First-principles data

formula & case & theory & remark & result \\
\hline
hydroxylated (0001) surface of α-Al$_{2}$O$_{3}$ with a bridging OH density of 15.3 nm⁻² & Al atom (bonded to 3 Br, and to 3 O of the surface) of intact adsorbed AlBr3, coverage 0.73 per nm² & HSE06 ΔSCF on r2SCAN+rVV10 geometries & its lab check passed, but had no case like this; its calibration, in a metal, may not carry over & Al 2p3/2 core ionization energy (relative to the vacuum level of the surface with no adsorbate, calibrated using one experimental peak) 78.72 eV \\
bare RuAl(110) & surface Al atom (bonded to 6 Ru and 3 Al, and to O of the adsorbate; 0.1 Å above the adsorbate-free surface's top heavy atom) beside intact adsorbed COS, coverage 1.00 per nm² & PBEsol ΔSCF on r2SCAN+rVV10 geometries & its lab check passed, but had no case like this; its calibration, in a metal, may not carry over; at best metastable, as a reacted form is lower & binding energy E$_{b}$ of the aluminum 2p3/2 level with respect to the Fermi energy after calibration to one experimental line 72.43 eV \\